| formula | theory | remark | thermal conductivity (Allen-Feldman, 300 K) [W/m·K] | thermal diffusivity α at 300 K [mm²/s] |
|---|---|---|---|---|
| amorphous aluminum hafnium strontium yttrium oxide (Hf/(Al+Hf+Sr+Y) = 0.25, Sr/(Al+Hf+Sr+Y) = 0.21, Y/(Al+Hf+Sr+Y) = 0.15) | r2SCAN+rVV10 | a learned potential made the glass; this method failed its lab check; its conductivities tend to be low | 0.766 | 0.335 |